First-principles data

Au4 Ca1 Li2 [#139]; r2SCAN; cell volume per atom 18.6 A^3/atom
CsGaH4 [Imm2]; HSE06; theoretical energy band gap 6.02 eV